DFT results

At the rev-vdW-DF2 level, HSnPO<sub>3</sub> in #9 shows a calculated electronic band gap of 3.47 eV. At the r2SCAN level, CoPd in P-6m2 (remark: doubtful: it includes the strain energy of another functional's geometry) shows an E<sub>f</sub> of 0.09 eV per atom.